DFT results

We ran r2SCAN+rVV10, from the optical spectrum on Sn4Th5 (space group P63/mcm) and found that its plasma frequency of the Drude term is 2.76 eV.

When Y2SbSe (space group Pmmn) is calculated with r2SCAN, from the optical spectrum, the plasma frequency of the Drude term is 4.28 eV.

We ran r2SCAN, from the optical spectrum on Zr3In (space group Pm-3m) and found that its plasma frequency of the Drude term is 3.78 eV.

We ran r2SCAN, from the optical spectrum on Pt5Te4 (space group P21/c) and found that its plasma frequency of the Drude term is 3.35 eV.

When Fe3Al2B2 (space group Cmmm) is calculated with r2SCAN, from the optical spectrum, the plasma frequency of the Drude term is 2.92 eV.

When Pd2Sc7Te2 (space group Imm2) is calculated with r2SCAN, from the optical spectrum, the plasma frequency of the Drude term is 2.01 eV.

We ran r2SCAN+rVV10, from the optical spectrum on Ta2Ge (space group I4/mcm) and found that its plasma frequency of the Drude term is 3.78 eV.

We ran r2SCAN+rVV10, from the optical spectrum on Ti2NbBi (space group P42/mmc) and found that its plasma frequency of the Drude term is 3.05 eV.

We ran r2SCAN, from the optical spectrum on La4GeAsTe2 (space group P2/m) and found that its plasma frequency of the Drude term is 3.02 eV.

When In4NiMg (space group I4/mcm) is calculated with r2SCAN+rVV10, from the optical spectrum, the plasma frequency of the Drude term is 5.12 eV.

When Ba2NaO (space group Cmme) is calculated with r2SCAN, from the optical spectrum, the plasma frequency of the Drude term is 2.39 eV.

We ran r2SCAN, from the optical spectrum on Sr2PtSi3 (space group P6/mmm) and found that its plasma frequency of the Drude term is 3.14 eV.

When La4GeTe3 (space group Cmmm) (wavelength: 633, thickness: 10) is calculated with PBEsol, from the optical spectrum, the plasma frequency of the Drude term is 3.29 eV.

We ran r2SCAN+rVV10, from the optical spectrum on SnMg2Sc (space group I4/mmm) and found that its plasma frequency of the Drude term is 5.18 eV.

When Rb2Sb3Te6 (space group C2/m) (wavelength: 633, thickness: 10) is calculated with r2SCAN+rVV10, from the optical spectrum, the plasma frequency of the Drude term is 1.94 eV.

When AlPdLi2 (space group F-43m) (wavelength: 633, thickness: 10) is calculated with r2SCAN, from the optical spectrum, the plasma frequency of the Drude term is 7.63 eV.